DFT results

We ran PBE0-D3(BJ)/SMD//B3LYP-D4 on the aqueous cleavage of the Si-O bond of SiF3-OB(OH)3⁻ (a cluster model of borosilicate glass) by F⁻ (3 further explicit waters, etchant at 1 mol/L, associative path) (remark: this method missed its lab check; the change with temperature is unreliable; continuum solvation is poor at so high a charge) and found that its log10 of the per-bond transition state theory rate in s⁻¹ at 80 °C in 1 M etchant is 3.5.
We ran LC-ωPBE-D3(BJ)/SMD//B3LYP-D4 on the aqueous cleavage of the Si-N bond of Si(NH2)(OH)2-N(SiH3)2 (a cluster model of silicon nitride) by HF (3 further explicit waters, etchant at 1 mol/L, associative path) (remark: this method missed its lab check; the change with temperature is unreliable; probably overstates the barrier, as another protonated group would leave first; a lower path may exist; ωB97M-V's Si-N barriers are far below those from measured etch rates) and found that its log10 of the per-bond transition state theory rate in s⁻¹ at 80 °C in 1 M etchant is 1.7.
When the aqueous cleavage of the Si-O bond of Si(OH)2-O in the ring Si(OH)2O(Si(OH)2O)2 (a cluster model of strained SiO2) by F⁻ (plus 3 explicit H2O, etchant conc. 1 M, proceeding associatively) is calculated with ωB97M-V/C-PCM//B3LYP-D4 (remark: this method missed its lab check; the change with temperature is unreliable), the log10 of the per-bond transition state theory rate in s⁻¹ at 80 °C in 1 M etchant is 5.5.
We ran r2SCAN-D4/SMD//B3LYP-D4 on F⁻-induced Sc–O bond scission in the Sc₂O₃ model cluster ScF₂(H₂O)-OSc(OH)₂(H₂O) in water (extra explicit waters: 3, etchant: 1 M, path: new group binds to the metal first) (remark: this method missed its lab check; the change with temperature is unreliable; the metal has fewer neighbors than in many solids, so may react far more easily than its film; the metal may hold too few waters; ωB97M-V's barriers on metals are below measured ones; forms with a further bridge, which can be much lower, were left out) and found that its log10 of the per-bond transition state theory rate in s⁻¹ at 80 °C in 1 M etchant is 5.7.
We ran ωB97M-V/C-PCM//B3LYP-D4 on the aqueous cleavage of the Sc-N bond of Sc(OH)2(H2O)-NHSc(OH)2(H2O) (a cluster model of ScN) by H2O2 (keeping its O-O bond) (extra explicit waters: 3, etchant: 1 M, path: new group binds to the metal first) (remark: this method missed its lab check; the change with temperature is unreliable; the metal has fewer neighbors than in many solids, so may react far more easily than its film; the metal may hold too few waters; ωB97M-V's barriers on metals are below measured ones; forms with a further bridge, which can be much lower, were left out) and found that its log10 of the per-bond transition state theory rate in s⁻¹ at 80 °C in 1 M etchant is 2.7.
When the aqueous cleavage of the Si-N bond of Si(OH)3-NH2 (a cluster model of silicon nitride) by acid hydrolysis with H3O⁺ (3 further explicit waters, etchant at 1 mol/L, associative path) is calculated with ωB97M-V/C-PCM//B3LYP-D4 (remark: this method missed its lab check; the change with temperature is unreliable; ωB97M-V's Si-N barriers are far below those from measured etch rates), the log10 of the per-bond transition state theory rate in s⁻¹ at 80 °C in 1 M etchant is 8.4 and the log10 of the per-bond transition state theory rate in s⁻¹ at 160 °C in 1 M etchant is 8.0.
We ran PBE0-D3(BJ)/SMD//B3LYP-D4 on the aqueous cleavage of the Si-O bond of SiF3-OSi(OH)3 (a cluster model of SiO2) by F⁻ with NH4⁺ (3 further explicit waters, etchant at 1 mol/L, its parts already together, associative path) (remark: this method missed its lab check; the change with temperature is unreliable) and found that its log10 of the Eyring rate constant per bond (s⁻¹) at 80 °C and 1 M preassociated etchant is 6.3.
When the aqueous cleavage of the Si-Sb bond of SiH2(OH)-SbH2 (a cluster model of antimony-doped silicon) by F⁻ (plus 3 explicit H2O, etchant conc. 1 M, proceeding associatively) is calculated with PBE0-D3(BJ)/SMD//B3LYP-D4 (remark: this method missed its lab check; the change with temperature is unreliable), the log10 of the per-bond transition state theory rate in s⁻¹ at 80 °C in 1 M etchant is 4.4.